First-principles data

crystal & system & functional & remark & quadrupole coupling C_Q of ⁷¹Ga [MHz] \\
\hline
a-InGaZnO$_4$ at a low density of 5.24 g/cm³ & Ga atom (bonded to 5 O at 1.84 to 2.21 Å), defect-free, quenched sample 1 & LAK on r²SCAN geometries & such values missed their lab check; a learned potential made the glass & -17.3 \\
amorphous In-Ga-Zn oxide (In:Ga:Zn = 1:3:2) & Ga atom (bonded to 4 O at 1.84 to 1.87 Å), defect-free, quenched sample 3 & r²SCAN with semicore states & such values missed their lab check; a learned potential made the glass; the sign means little, as η is near 1 & 8.7 \\
amorphous Ga2O3 & Ga atom (bonded to 4 O; to 5 O without the defect; 2.17 Å from the defect) at an O vacancy holding one H (charge +1; as H on metal; the missing O was bonded to 3 Ga; nearest metals Ga at 1.9 Å, Ga at 2.2 Å, Ga at 2.3 Å, Ga at 3.3 Å and Ga at 3.7 Å) & LAK on r²SCAN geometries & such values missed their lab check; a learned potential made the glass & 23.4 \\
amorphous In-Ga-Zn oxide (In:Ga:Zn = 2:1:1) & Ga atom (bonded to 4 O; 3.85 Å from the defect) at interstitial H (charge +1; as a hydroxyl; nearest metals Ga at 2.5 Å, In at 2.7 Å, In at 3.0 Å, In at 3.3 Å and Zn at 3.5 Å) & LAK on r²SCAN geometries & such values missed their lab check; a learned potential made the glass & 20.3 \\